Calculated properties

At the r2SCAN level, an ordered alloy with Sc on 1 of 8 Al sites in AlN (P6<sub>3</sub>mc, No. 186) (wurtzite, charge-neutral Al<sub>7</sub>ScN<sub>8</sub> supercell, space group P3m1, (10-10)[-12-10] shear, other stress components relaxed) shows a volume change (at 1.4% shear strain) of 0.0 %, a volume change (at 3.5% shear strain) of 0.0 %, a volume change (at 7% shear strain) of -0.2 %, a volume change (at 10.5% shear strain) of -0.5 %, a volume change (at 14% shear strain) of -1.0 % and a volume change (at 17.5% shear strain) of -1.7 %.